First-principles data

AlGa5N6 in #8
functional: PET-OMat-S (machine-learned potential)
volume: 11.6 Å³/atom

VTiSi2 in #25, +2.4% (010) biaxial strain
functional: MACE-MPA-0 (machine-learned potential)
volume: 14.0 Å³/atom